Calculated properties

Formula  Case  Theory  Remark  Result
amorphous indium-gallium oxide (1:2 In:Ga)  In atom (neighbours O at 2.14, 2.14, 2.15, 2.21 and 2.29 Å; nearest metal Ga at 3.20 Å; 3.0 Å from the defect) at an O vacancy holding one H (charge 0; as H on metal; the missing O was bonded to 1 In and 2 Ga; nearest metals Ga at 1.7 Å, In at 2.1 Å, Ga at 2.4 Å, In at 3.0 Å and Ga at 3.6 Å)  r2SCAN  a learned potential made the glass; it may ionize in a larger cell; this form is never the stable one in HSE06  net s spin on the atom (in its PAW sphere) 0.023 electrons; net p spin on the atom (in its PAW sphere) 0.012 electrons; net d spin on the atom (in its PAW sphere) 0.005 electrons
amorphous InGaZnO4 of low density (4.75 g/cm³)  In atom (neighbours O at 2.09, 2.17, 2.19, 2.34, 2.36 and 2.40 Å; nearest metal Ga at 3.00 Å; 5.04 Å from the defect) at an O vacancy holding one H (charge 0; as H on metal; the missing O was bonded to 2 In and 1 Zn; nearest metals In at 2.1 Å, Zn at 2.2 Å, In at 2.4 Å, Ga at 3.1 Å and Ga at 3.8 Å)  r2SCAN  a learned potential made the glass; it may ionize in a larger cell; this form is never the stable one in HSE06  net s spin on the atom (in its PAW sphere) 0.012 electrons; net p spin on the atom (in its PAW sphere) 0.006 electrons; net d spin on the atom (in its PAW sphere) 0.001 electrons
In-Ga-Zn oxide (amorphous, 1:1:2 metal atomic ratio)  O atom (neighbours Zn at 2.02 Å (which has 4 O), Zn at 2.05 Å (4 O), Zn at 2.07 Å (5 O), In at 2.11 Å (5 O); 2.41 Å from the defect) at an O vacancy with one H 4.0 Å away (charge 0; as H on metal; the missing O was bonded to 2 In and 2 Zn; the metals nearest to the vacant site are Ga at 1.8 Å, In at 2.0 Å, Zn at 2.1 Å, Zn at 2.8 Å and Zn at 3.3 Å)  HSE06 on r2SCAN geometries  a learned potential made the glass; this form is never the stable one in HSE06  net s spin on the atom (in its PAW sphere) 0.003 electrons; net p spin on the atom (in its PAW sphere) 0.046 electrons
In-Ga-Zn oxide (amorphous, 3:1:1 metal atomic ratio)  Ga atom (neighbours O at 1.84, 1.85 and 1.92 Å; nearest metal In at 2.98 Å; 1.63 Å from the defect) with the most spin in its sphere at an O vacancy with one H 2.9 Å away (charge 0; as H on metal; the missing O was bonded to 2 In, 1 Ga and 1 Zn; the metals nearest to the vacant site are Ga at 1.6 Å, In at 2.2 Å, In at 2.3 Å, Zn at 2.4 Å and Ga at 3.2 Å)  LAK on r2SCAN geometries  a learned potential made the glass; the structure isn't a minimum in HSE06; it may ionize in a larger cell; this form is never the stable one in HSE06  net s spin on the atom (in its PAW sphere) 0.134 electrons; net p spin on the atom (in its PAW sphere) 0.117 electrons; net d spin on the atom (in its PAW sphere) -0.001 electrons